monoclinic ZrPdAu4 in C2/m, No. 12 was studied in DFT (r2SCAN), where its L* value equals 76, its CIE 1976 a* coordinate equals 3, its CIE b* equals 1 and its C*_ab equals 3.

Na3Ca3InP4 in P63mc was studied in DFT (r2SCAN), where its 5s-projected electron count per In site in the occupied bands equals 1.0, its occupied In 5s band center relative to the valence band maximum equals -6.72 eV, its 5p-projected electron count per In site in the occupied bands equals 2.1, its 3p-projected electron count per P site in the occupied bands equals 4.6 and its occupied P 3p band center relative to the valence band maximum equals -1.50 eV.

Within r2SCAN+U, BaHo2CoO5 in Pnma (remark: 4f levels left out; 4f moments left out) is found to have a dE_g/dP of -23.5 meV/GPa, a theoretical volume deformation potential of the band gap a_V of 3.32 eV, a theoretical change in the smallest direct energy gap per unit volumetric strain of 3.35 eV, a d ln M/d ln V of 0.03 and a bulk modulus (K) of 141 GPa.

orthorhombic FeRh6Ir5 in Immm, No. 71 was studied in DFT (r2SCAN), where its ΔE_f equals 0.0 eV/atom.

Within r2SCAN+U, monoclinic Ba2MnSi2O7 in C2/c, No. 15 is found to have a mean Bader charge on barium atoms of 1.65 e, a mean Bader charge on manganese atoms of 1.50 e, a mean Bader charge on silicon atoms of 3.30 e and a mean Bader charge on oxygen atoms of -1.63 e.

Within DFT (r2SCAN), Ru-99 Mossbauer data on hexagonal VRu3 in P63/mmc, No. 194 is found to have an isomer shift (IS) at the Ru site relative to Ru metal of 0.08 mm/s, a quadrupole coupling eQV_zz at the Ru site of 0.10 mm/s, a V_zz at the Ru nucleus of 1.23 ×10²¹ V/m² and a Ru quadrupolar asymmetry parameter η_Q of 0.70.

Within DFT (r2SCAN), Hf2CoB2 in Cmmm is found to have a size of the spin moment per cobalt atom with spin-orbit interaction included of 1.49 μB and a net μ_spin (SOC) of 1.17 μB per formula unit.

rhombohedral Ca2In17 in R-3m, No. 166 was studied in DFT (r2SCAN), where its spectral extent of optical hyperbolicity equals 0.00 eV and its average interband ε₂ between 800 and 2500 nm equals 87.

MnSn2Br6 in C2/m was studied in hybrid DFT (HSE06), where its theoretical VBM–CBM gap equals 3.3 eV.

orthorhombic HfRuAl in Cmcm, No. 63 was studied in DFT (r2SCAN), where its mean Hf Bader volume equals 14.4 Å3, its mean Ru Bader volume equals 27.3 Å3 and its mean Al Bader volume equals 8.8 Å3.

Cs3ScSb2Te6 in C2/m was studied in r2SCAN+rVV10, where its E_above_hull equals 11 meV atom⁻¹, its energy of cohesion equals 3.18 eV/atom, its mass per unit volume equals 5.32 g/cm³ and its formation energy with SOC equals -0.903 eV/atom.

Sr2Pt4AgSi3 in P-4m2 was studied in DFT (r2SCAN), where its DOS(E_F) (with SOC) equals 0.49 per eV per atom.